Calculated properties

RPBE//rev-vdW-DF2 run on N(CH3)2* on Al/Cu-terminated θ-CuAl2(101), surface cell area 1.41 nm² (remark: not checked against measurements) finished: average formation energy per adsorbate at a coverage of 0.7 nm⁻², relative to gas-phase CH4, NH3 and H2 = 1.85 eV, average formation energy per adsorbate at a coverage of 1.4 nm⁻², relative to gas-phase CH4, NH3 and H2 = 1.87 eV, average formation energy per adsorbate at a coverage of 2.1 nm⁻², relative to gas-phase CH4, NH3 and H2 = 1.95 eV, average formation energy per adsorbate at a coverage of 2.8 nm⁻², relative to gas-phase CH4, NH3 and H2 = 2.00 eV, average formation energy per adsorbate at a coverage of 3.6 nm⁻², relative to gas-phase CH4, NH3 and H2 = 2.11 eV, average formation energy per adsorbate at a coverage of 4.3 nm⁻², relative to gas-phase CH4, NH3 and H2 = 2.23 eV
optB88-vdW//rev-vdW-DF2 run on an adlayer of NH on Rh(100), 1.16 nm² cell (remark: lies above a mixture of thinner and denser layers in rev-vdW-DF2) finished: adsorbate formation energy averaged over the layer, 8.6 nm⁻², with chemical potentials set by NH3(g) and H2(g) = 0.02 eV
RPBE//rev-vdW-DF2 run on Cl/NiAl(100) adlayer system with atomic Cl on the Al termination, surface cell area 1.0 nm² (remark: not checked against measurements) finished: average formation energy per adsorbate with respect to Cl2 gas, 10.0 adsorbates/nm² = -2.09 eV, average formation energy per adsorbate with respect to Cl2 gas, 12.1 adsorbates/nm² = -1.66 eV
rev-vdW-DF2 run on an adlayer of Cp on Ir(100), 1.86 nm² cell (remark: not checked against measurements) finished: adsorbate formation energy averaged over the layer, 0.5 nm⁻², with chemical potentials set by CH4(g) and H2(g) = 2.85 eV, adsorbate formation energy averaged over the layer, 1.1 nm⁻², with chemical potentials set by CH4(g) and H2(g) = 2.90 eV, adsorbate formation energy averaged over the layer, 1.6 nm⁻², with chemical potentials set by CH4(g) and H2(g) = 2.95 eV, adsorbate formation energy averaged over the layer, 2.1 nm⁻², with chemical potentials set by CH4(g) and H2(g) = 2.99 eV, adsorbate formation energy averaged over the layer, 2.7 nm⁻², with chemical potentials set by CH4(g) and H2(g) = 3.05 eV, adsorbate formation energy averaged over the layer, 3.2 nm⁻², with chemical potentials set by CH4(g) and H2(g) = 3.55 eV
optB88-vdW//rev-vdW-DF2 run on adlayer of HfCp on Si-terminated HfSi(210) (axes b < c < a), surface cell area 2.14 nm² (remark: not checked against measurements) finished: average formation energy per adsorbate at a coverage of 0.5 nm⁻², relative to bulk Hf and gas-phase CH4 and H2 = 4.38 eV, average formation energy per adsorbate at a coverage of 3.3 nm⁻², relative to bulk Hf and gas-phase CH4 and H2 = 4.20 eV, average formation energy per adsorbate at a coverage of 3.7 nm⁻², relative to bulk Hf and gas-phase CH4 and H2 = 4.17 eV, average formation energy per adsorbate at a coverage of 4.2 nm⁻², relative to bulk Hf and gas-phase CH4 and H2 = 4.40 eV, average formation energy per adsorbate at a coverage of 4.7 nm⁻², relative to bulk Hf and gas-phase CH4 and H2 = 4.57 eV
RPBE//rev-vdW-DF2 run on overlayer of CH3O on Al-terminated Ni2Al3(10-11), surface cell area 1.21 nm² (remark: not checked against measurements) finished: average formation energy per adsorbate at a coverage of 0.8 nm⁻², relative to gas-phase CH4, H2O and H2 = -0.22 eV, average formation energy per adsorbate at a coverage of 2.5 nm⁻², relative to gas-phase CH4, H2O and H2 = -0.03 eV, average formation energy per adsorbate at a coverage of 4.1 nm⁻², relative to gas-phase CH4, H2O and H2 = 0.05 eV, average formation energy per adsorbate at a coverage of 5.8 nm⁻², relative to gas-phase CH4, H2O and H2 = 0.16 eV
RPBE//rev-vdW-DF2 run on adlayer of atomic P on Al/Cu-terminated η2-CuAl(001) (axes b < c < a), surface cell area 1.23 nm² (remark: not checked against measurements) finished: adsorbate formation energy averaged over the layer, 0.8 nm⁻², with chemical potentials set by PH3(g) and H2(g) = -1.06 eV, adsorbate formation energy averaged over the layer, 2.4 nm⁻², with chemical potentials set by PH3(g) and H2(g) = -0.93 eV, adsorbate formation energy averaged over the layer, 4.1 nm⁻², with chemical potentials set by PH3(g) and H2(g) = -0.84 eV, adsorbate formation energy averaged over the layer, 4.9 nm⁻², with chemical potentials set by PH3(g) and H2(g) = -0.82 eV
optB88-vdW//rev-vdW-DF2 run on an adlayer of SiCl on Si/Ti-terminated Ti5Si3(0001), 1.44 nm² cell (remark: not checked against measurements; the program warned about an electronic state) finished: average formation energy per adsorbate at a coverage of 0.7 nm⁻², relative to gas-phase SiH4, HCl and H2 = -1.77 eV, average formation energy per adsorbate at a coverage of 2.1 nm⁻², relative to gas-phase SiH4, HCl and H2 = -1.79 eV, average formation energy per adsorbate at a coverage of 11.1 nm⁻², relative to gas-phase SiH4, HCl and H2 = -1.07 eV
rev-vdW-DF2 run on atomic O adlayer on Al/Ru-terminated RuAl(110), surface cell area 1.01 nm² (remark: not checked against measurements; the surface itself rearranges; at best metastable in rev-vdW-DF2; lies above a mixture of thinner and denser layers in rev-vdW-DF2; may be far too high, as forms that rebuild the surface were set aside) finished: average formation energy per adsorbate with respect to O2 gas, 12.8 adsorbates/nm² = -3.03 eV